1. ordered In₀.₁₂₅Al₀.₈₇₅N (Pm, #6), neutral N vacancy (site 5 of 8), 32-atom supercell, elemental reference states: MACE-MPA-0+D3(BJ) (machine-learned potential) ΔE_f 5.46 eV
2. Co₁₃Pd (Cm, #8), neutral Co vacancy (site 7 of 13), supercell size: 42 atoms, chemical potential limit: Pd-rich: HSE06 (remark: doubtful: it includes the strain energy of another functional's geometry) ΔE_f 0.35 eV
3. ordered Sc₀.₈₇₅Al₀.₁₂₅N (P2/m, #10), neutral Sc vacancy (site 1 of 5), 32-atom supercell, elemental reference states: r²SCAN ΔE_f 9.99 eV
4. Sc₂ZrAl₅ (I4/mmm, #139), neutral native Zr interstitial, 32-atom supercell, elemental reference states: PET-OMat-S (machine-learned potential) ΔE_f 2.19 eV
5. YScB₄ (P6/mmm, #191), neutral C in an interstitial position, 24-atom supercell, elemental reference states: r²SCAN ΔE_f 2.26 eV
6. Hf₅In₃ (Cmmm, #65), neutral In vacancy (next to 8 Hf and 4 In), supercell size: 32 atoms, chemical potential limit: In-rich: PBEsol ΔE_f 2.10 eV
7. Sc₈PdCu₂ (C2/m, #12), neutral Cu vacancy, 33-atom supercell, elemental reference states: PBEsol ΔE_f 1.27 eV
8. SrY₂Te₄ (P2/m, #10), neutral Y vacancy (site 1 of 2), 28-atom supercell, elemental reference states: MACE-MPA-0 (machine-learned potential) ΔE_f 5.54 eV
9. Ba₄La₃YTe₈ (R-3m, #166), neutral native La interstitial, 32-atom supercell, elemental reference states: vdW-DF3-opt1 (remark: doubtful: it includes the strain energy of another functional's geometry) ΔE_f 2.43 eV
10. CaRu₂P₂ (I4/mmm, #139), neutral Ca vacancy, 25-atom supercell, elemental reference states: r²SCAN+rVV10 ΔE_f 3.43 eV
11. Ag₃InTiSe₄ (P-43m, #215), neutral Ag vacancy, 36-atom supercell, elemental reference states: MACE-MPA-0 (machine-learned potential) ΔE_f 0.20 eV
12. ordered Zr₀.₅Ti₀.₅Pd₇ (P4/mmm, #123), neutral Pd vacancy (site 2 of 5), 32-atom supercell, elemental reference states: SevenNet-l3i5 (machine-learned potential) ΔE_f 0.78 eV
13. NbPtS₃Se (Pm, #6), neutral S vacancy (site 1 of 3), 24-atom supercell, elemental reference states: r²SCAN+D3(BJ) ΔE_f 1.26 eV
14. La₉In₃N₂ (P-3m1, #164), neutral C in an interstitial position, 28-atom supercell, elemental reference states: PBEsol ΔE_f -0.78 eV
15. PuAl₃ (Pm-3m, #221), neutral Pu vacancy, supercell size: 32 atoms, chemical potential limit: Pu-rich: r²SCAN (remark: not the ground state; doubtful: it includes the strain energy of another functional's geometry) ΔE_f 2.75 eV
16. Ca6AgGa5 (Cmmm), neutral Ca vacancy (next to 2 Ag and 6 Ga), 36-atom cell, from the pure elements: r²SCAN+rVV10 (remark: doubtful) ΔE_f 2.03 eV
17. YRhBC (P4/nmm), neutral C-on-B antisite, 32-atom cell, from the pure elements: HSE06 (remark: doubtful: it includes the strain energy of another functional's geometry) ΔE_f 0.74 eV
18. Mg₅CuZn₄ (P4/mmm, #123), neutral Mg antisite on the Zn site (14-fold site), 40-atom supercell, elemental reference states: r²SCAN ΔE_f 0.30 eV
19. PtPd₆Cu (P4/mmm, #123), neutral Cu vacancy, 32-atom supercell, elemental reference states: MS-B86bl (remark: doubtful: it includes the strain energy of another functional's geometry) ΔE_f 1.60 eV
20. MgCdZn8Te10 (P1), neutral Te vacancy (site 7 of 10), 40-atom cell, from the pure elements: LDA (remark: doubtful: it includes the strain energy of another functional's geometry) ΔE_f 3.42 eV
21. ScRh₆As₄ (P-6m2, #187), neutral Rh vacancy (11-fold site), 33-atom supercell, elemental reference states: TPSS (remark: doubtful: it includes the strain energy of another functional's geometry) ΔE_f 0.89 eV
22. Cd3Zn3S4Se2 (P-4m2), neutral Cd-on-Zn antisite (next to 2 S and 2 Se), 24-atom cell, from the pure elements: r²SCAN ΔE_f 0.29 eV
23. ordered Ta₀.₅Nb₀.₅SiP (P4mm, #99), neutral Si vacancy, 24-atom supercell, elemental reference states: r²SCAN ΔE_f 1.66 eV
24. Y4Au3Al (Pmm2), neutral Y vacancy (next to 4 Al and 3 Au), 32-atom cell, from the pure elements: PBEsol ΔE_f 2.44 eV
25. Cs₂AsBr₅ (I4mm, #107), neutral Cs vacancy, 32-atom supercell, elemental reference states: PET-OMat-S (machine-learned potential) ΔE_f 3.92 eV
26. Ba₃MgLa₃Se₈ (R-3m, #166), neutral La antisite on the Ba site, 30-atom supercell, elemental reference states: PET-OMAD-S (machine-learned potential) ΔE_f 0.26 eV
27. Mo₂Ir₅Pt (Amm2, #38), neutral Pt antisite on the Ir site (site 3 of 3), 32-atom supercell, elemental reference states: HSE06 (remark: doubtful: it includes the strain energy of another functional's geometry) ΔE_f 0.23 eV
28. ordered Ga₀.₁₂₅Al₀.₈₇₅As₀.₅Sb₀.₅ (R3m, #160), neutral Ga antisite on the Al site (site 3 of 7), 48-atom supercell, elemental reference states: HSE06 (remark: doubtful: it includes the strain energy of another functional's geometry) ΔE_f 0.14 eV
29. Ba3Pd4Au4 (I-42m), neutral Au vacancy, 33-atom cell, from the pure elements: HSE06 (remark: doubtful: it includes the strain energy of another functional's geometry) ΔE_f 1.08 eV
30. RuRh₄ (C2/m, #12), neutral Ru antisite on the Rh site, supercell size: 30 atoms, chemical potential limit: Rh-rich: PBEsol ΔE_f 0.01 eV
31. In₅GaP₃As₃ (Pm, #6), neutral native Ga interstitial, 24-atom supercell, elemental reference states: PET-OMAD-S (machine-learned potential) ΔE_f 1.62 eV
32. Hf₃Au₂Al (Fd-3m, #227), neutral Al vacancy, 24-atom supercell, elemental reference states: PET-OMat-S (machine-learned potential) ΔE_f 2.09 eV